Simulation summary

r2SCAN+SOC predicts that the (111) surface of RuRh3 [Pm-3m] (8.7 Å film) (remark: doubtful: it includes the strain energy of another functional's geometry) has a surface energy of 2.35 J/m2. vdW-DF-C09 gives the CoSn2(101) surface [I4/mcm] (8.2 Å thick film) a work function of 4.21 eV. r²SCAN gives Zr substituting for Ta (11-fold site) in Ta5Cu4Ge4 [P-1] (1 in 10) a density of states within about 0.4 eV of the Fermi level of 0.292 states/eV per atom. GGA-PBEsol predicts that InGaNAs [P3m1] (remark: without LO-TO splitting) has a highest zone-center phonon frequency of 539 cm-1.